Calculated properties

When an ultrathin sheet of SnSe2 is calculated with HSEsol, the calculated band gap is 1.43 eV.